First-principles data

transition-state theory on rev-vdW-DF2//r2SCAN+rVV10 run on bare TiN(100), tricarbonyl(trimethylenemethane)ruthenium adsorbed on a full inhibitor layer of trimethoxy(phenyl)silane (bound by SiPh(OMe)3 → SiC8H11O2* + CH3O*; 1.1 per nm²), 1.78 nm² cell, gas at 10 Pa (remark: not checked against measurements; the adsorbed precursor has a lower state, perhaps behind a barrier; with estimated vibrations) finished: log10 of the equilibrium fractional coverage by the intact molecule, ignoring reactions (250 °C) = -9.6
optB88-vdW//r2SCAN+rVV10 run on amorphous SiO2 surface with an OH density of 4.1 nm⁻², reaction O-H* + Si(NCO)4 → O-Si(NCO)3* + HNCO at a full inhibitor layer of (dimethylamino)trimethylsilane (bound by SiMe3(NMe2) + H* → SiC3H9* + C2H7N; 2.8 per nm²), 1.45 nm² cell (remark: not checked against measurements; one patch of a glass that a learned potential made; the slab has a lower form) finished: transition-state energy (relative to the separated reactants) = 1.74 eV, activation barrier (from the adsorbed state) = 2.71 eV, shift of the transition-state energy by the inhibitor (inhibited less uninhibited surface, each at its best site) = 1.55 eV, reaction energy (from the separated reactants to the adsorbed products) = -0.25 eV, reaction energy (from the separated reactants to the separated products) = 0.21 eV
optB88-vdW//r2SCAN+rVV10 run on amorphous HfO2 with a surface F density of 6.7 nm⁻², reaction F* + HfCl4 → Cl* + HfFCl3 at a full inhibitor layer of aniline (bound by aniline → aniline*; 3.3 per nm²), less one molecule per cell,, 1.19 nm² cell (remark: not checked against measurements; one patch of a glass that a learned potential made; the slab has a lower form) finished: transition-state energy (relative to the separated reactants) = -1.23 eV, activation barrier (from the adsorbed state) = 0.03 eV, shift of the transition-state energy by the inhibitor (inhibited less uninhibited surface, each at its best site) = -0.20 eV, reaction energy (from the separated reactants to the adsorbed products) = -2.09 eV, reaction energy (from the separated reactants to the separated products) = -0.12 eV
transition-state theory on optB88-vdW//r2SCAN+rVV10 run on bare Cu(111) slab, reaction Ru(C6H6)(chd) → Ru(chd)* + C6H6* (Ru(C6H6)(chd) = (benzene)(1,3-cyclohexadiene)ruthenium), 0.88 nm² cell, gas at 10 Pa (remark: r2SCAN+rVV10 missed its lab check on sticking probabilities; from a constrained structure, not a true saddle; with estimated vibrations) finished: log10 of the rate constant of the reaction from the adsorbed state in s⁻¹ (250 °C) = -1.9
optB88-vdW//r2SCAN+rVV10 run on bare W(110), reaction C5H7N2* + H2O → IMe + OH* at a full inhibitor layer of 1,3-dimethylimidazol-2-ylidene (bound by IMe → C5H7N2* + ½ H2; 3.4 per nm²), 1.48 nm² cell (remark: r2SCAN+rVV10 missed its lab check on layers' densities and losses) finished: reaction energy (from the separated reactants to the separated products, with the surface annealed) = 0.73 eV
HSE06-D3(BJ)//r2SCAN+rVV10 run on amorphous Si3N4 with 4.3 NH2 and 4.3 NH per nm², reaction N-H* + Ni(dmap)2 → N-Ni(dmap)* + Hdmap (Ni(dmap)2 = bis(1-dimethylamino-2-propoxo)nickel), 2.33 nm² cell (remark: not checked against measurements; its edge-sharing tetrahedra may be unusually reactive; one patch of a glass that a learned potential made; the slab has a lower form) finished: reaction energy (from the separated reactants to the separated products) = 0.61 eV, reaction energy (from the separated reactants to the separated products, with the surface annealed) = 0.41 eV
optB88-vdW//r2SCAN+rVV10 run on bare Ru(0001) slab, reaction RuO4 → RuO3* + O* at a full inhibitor layer of diethyl sulfide (bound by Et2S → C2H5S* + C2H5*; 2.5 per nm²), less one molecule per cell,, 1.57 nm² cell (remark: not checked against measurements; from a constrained structure, not a true saddle; the inhibitors move aside, over an unknown barrier) finished: transition-state energy (relative to the separated reactants) = -4.42 eV, shift of the transition-state energy by the inhibitor (inhibited less uninhibited surface, each at its best site) = 0.14 eV
transition-state theory on rev-vdW-DF2//r2SCAN+rVV10 run on bare Mo(110) slab, reaction ZnEt2 → C4H9Zn* + H* (by C-H scission; ZnEt2 = diethylzinc) at a full inhibitor layer of butanethiol (bound by BuSH → C4H9S* + ½ H2; 5.9 per nm²), less one molecule per cell,, 1.54 nm² cell, gas at 10 Pa (remark: not checked against measurements; from a constrained structure, not a true saddle; other bonds change too; the top may be a constrained point on the way into the layer; with estimated vibrations) finished: Arrhenius activation energy of the reaction from the adsorbed state (250 °C) = 0.33 eV, log10 of the rate constant of the reaction from the adsorbed state in s⁻¹ (250 °C) = 8.9, log10 of the reverse rate constant in s⁻¹ (250 °C) = -2.8, log10 of the reaction probability per collision (250 °C) = -5.9